With r2SCAN+rVV10 shifted to the HSE06 gap, we obtain for C15H9NO6 (space group P-1) a refractive index at 589 nm (at 60° from a) of 1.65, a refractive index at 589 nm (at 31° from c) of 2.15 and a refractive index at 589 nm (at 21° from b) of 2.31. With r2SCAN shifted to the HSE06 gap, we obtain for AuLaOSe (space group P4bm) a refractive index at 589 nm (across c) of 3.22 and a refractive index at 589 nm (along c) of 3.11. Calculations on BaYFe2O5 (barium yttrium iron oxide) (space group Pmma) with r2SCAN+U shifted to the HSE06 gap yield a refractive index at 589 nm (along a) of 2.33, a refractive index at 589 nm (along b) of 2.28 and a refractive index at 589 nm (along c) of 2.23. Calculations on K2CaSnSe4 (potassium calcium tin selenide) (space group I-42m) with r2SCAN+rVV10 shifted to the HSE06 gap yield a refractive index at 589 nm (across c) of 2.41 and a refractive index at 589 nm (along c) of 2.52. With r2SCAN shifted to the HSE06 gap, we obtain for Cs2Ru(NO)Cl5·2H2O (space group P2_1/c) a refractive index at 589 nm (at 15° from c) of 1.76, a refractive index at 589 nm (along b) of 1.81 and a refractive index at 589 nm (at 29° from a) of 1.87. With r2SCAN+rVV10 shifted to the HSE06 gap, we obtain for In2Ag2Te3Se (space group C2) a refractive index at 589 nm (at 57° from c) of 3.37, a refractive index at 589 nm (along b) of 3.41 and a refractive index at 589 nm (at 30° from a) of 3.46. Calculations on C6H16BrN (space group P2_1) with r2SCAN+rVV10 shifted to the HSE06 gap yield a refractive index at 589 nm (at 44° from c) of 1.61, a refractive index at 589 nm (at 18° from a) of 1.62 and a refractive index at 589 nm (along b) of 1.62. Calculations on TlC3H2S (space group P-1) with r2SCAN shifted to the HSE06 gap yield a refractive index at 589 nm (at 6° from a) of 2.48, a refractive index at 589 nm (nearly perpendicular to the ac plane) of 2.53 and a refractive index at 589 nm (at 5° from c) of 2.84. With r2SCAN shifted to the HSE06 gap, we obtain for Li2ClF (space group P4/nmm) a refractive index at 589 nm (across c) of 1.62 and a refractive index at 589 nm (along c) of 1.61. Calculations on MgI2 (magnesium iodide) (space group R-3m) with r2SCAN shifted to the HSE06 gap + SOC yield a refractive index at 589 nm (across c) of 2.12 and a refractive index at 589 nm (along c) of 2.08. With r2SCAN+rVV10 shifted to the HSE06 gap, we obtain for HgC3NH4Br2 (space group P-1) a refractive index at 589 nm (at 57° from b) of 1.84, a refractive index at 589 nm (at 38° from a) of 1.93 and a refractive index at 589 nm (at 42° from b) of 2.13. Calculations on NpH2Cl8 (space group C2/m) with r2SCAN+rVV10 shifted to the HSE06 gap yield a refractive index at 589 nm (along b) of 2.16, a refractive index at 589 nm (at 42° from a) of 2.21 and a refractive index at 589 nm (at 43° from c) of 2.24. With r2SCAN shifted to the HSE06 gap, we obtain for K2CaTiO4 (potassium calcium titanium oxide) (space group Pmn2_1) a refractive index at 589 nm (along a) of 1.73, a refractive index at 589 nm (along b) of 1.71 and a refractive index at 589 nm (along c) of 1.73. Calculations on ludwigite-type Ni2GaO5B with r2SCAN+U shifted to the HSE06 gap yield a refractive index at 589 nm (along a) of 1.96, a refractive index at 589 nm (along b) of 1.93 and a refractive index at 589 nm (along c) of 1.90. Calculations on alluaudite-type NaCu4As3O12 with r2SCAN shifted to the HSE06 gap yield a refractive index at 589 nm (at 6° from c) of 1.77, a refractive index at 589 nm (nearly perpendicular to the bc plane) of 1.95 and a refractive index at 589 nm (along b) of 2.00. Experiment gives NaCu4As3O12 (phase not stated) a refractive index of 1.96 (at 589 nm, greatest principal value). Calculations on K2PbCr2O8 (space group R-3m) with r2SCAN shifted to the HSE06 gap yield a refractive index at 589 nm (across c) of 2.21 and a refractive index at 589 nm (along c) of 2.12. Calculations on NaPuSn2Br8 (space group P-1) with r2SCAN+rVV10 shifted to the HSE06 gap yield a refractive index at 589 nm (at 38° from a) of 2.01, a refractive index at 589 nm (at 41° from c) of 2.04 and a refractive index at 589 nm (at 49° from b) of 2.05. With r2SCAN shifted to the HSE06 gap, we obtain for RbCaCuH4 (rubidium calcium copper hydride) (space group P2_1/m) a refractive index at 589 nm (nearly perpendicular to the ab plane) of 1.94, a refractive index at 589 nm (along b) of 2.00 and a refractive index at 589 nm (at 8° from a) of 2.01. Calculations on AgNi2TeO6 (space group P1) with r2SCAN+U shifted to the HSE06 gap yield a refractive index at 589 nm (at 61° from b) of 2.05, a refractive index at 589 nm (at 31° from c) of 2.87 and a refractive index at 589 nm (at 29° from b) of 3.81. With r2SCAN+U shifted to the HSE06 gap, we obtain for ZnMn2F6 (zinc manganese fluoride) (space group Pnnm) a refractive index at 589 nm (along a) of 1.47, a refractive index at 589 nm (along b) of 1.50 and a refractive index at 589 nm (along c) of 1.49. Calculations on AuNa5O2Se (space group P4/mmm) with r2SCAN shifted to the HSE06 gap yield a refractive index at 589 nm (across c) of 1.88 and a refractive index at 589 nm (along c) of 2.00. Calculations on Cr2SeSBr2 (space group Pmm2) with r2SCAN+rVV10 shifted to the HSE06 gap yield a refractive index at 589 nm (along a) of 3.01, a refractive index at 589 nm (along b) of 2.32 and a refractive index at 589 nm (along c) of 2.73. Calculations on TlYMo2O8 (space group P-3m1) with r2SCAN shifted to the HSE06 gap yield a refractive index at 589 nm (across c) of 1.92 and a refractive index at 589 nm (along c) of 1.96. Calculations on Bi3O7P (space group C2/m) with r2SCAN shifted to the HSE06 gap yield a refractive index at 589 nm (along b) of 2.19, a refractive index at 589 nm (nearly perpendicular to the bc plane) of 2.25 and a refractive index at 589 nm (at 7° from c) of 2.26. With r2SCAN shifted to the HSE06 gap, we obtain for RbCu(SO4)2 (space group P-1) a refractive index at 589 nm (at 58° from b) of 1.67, a refractive index at 589 nm (at 41° from a) of 2.87 and a refractive index at 589 nm (at 34° from b) of 3.44. With r2SCAN+rVV10 shifted to the HSE06 gap, we obtain for Rb2HfSe3 (rubidium hafnium selenide) (space group Cmcm) a refractive index at 589 nm (along a) of 2.22, a refractive index at 589 nm (along b) of 2.26 and a refractive index at 589 nm (along c) of 2.73. With r2SCAN+rVV10 shifted to the HSE06 gap, we obtain for AgKSiAs2 (space group Cmme) a refractive index at 589 nm (along a) of 2.92, a refractive index at 589 nm (along b) of 2.76 and a refractive index at 589 nm (along c) of 3.45. Calculations on K5PaSe5 (potassium protactinium selenide) (space group C2/m) with r2SCAN+rVV10 shifted to the HSE06 gap yield a refractive index at 589 nm (at 4° from a) of 2.20, a refractive index at 589 nm (nearly perpendicular to the ab plane) of 2.23 and a refractive index at 589 nm (along b) of 2.34. Calculations on SrMg2I6 (strontium magnesium iodide) (space group C2/m) with r2SCAN+rVV10 shifted to the HSE06 gap yield a refractive index at 589 nm (at 34° from a) of 2.02, a refractive index at 589 nm (along b) of 2.06 and a refractive index at 589 nm (at 45° from c) of 2.06. With r2SCAN+rVV10 shifted to the HSE06 gap, we obtain for BaAgBiS3 (barium silver bismuth sulfide) (space group P2_1/m) a refractive index at 589 nm (perpendicular to the bc plane) of 2.95, a refractive index at 589 nm (along c) of 3.01 and a refractive index at 589 nm (along b) of 3.10. Calculations on Ca2S2O7 (space group P-1) with r2SCAN shifted to the HSE06 gap yield a refractive index at 589 nm (at 49° from a) of 1.65, a refractive index at 589 nm (at 42° from c) of 1.70 and a refractive index at 589 nm (at 43° from a) of 1.73. Calculations on KHBr (space group C2/m) with r2SCAN+rVV10 shifted to the HSE06 gap yield a refractive index at 589 nm (at 46° from c) of 1.55, a refractive index at 589 nm (along b) of 1.55 and a refractive index at 589 nm (at 44° from a) of 1.58.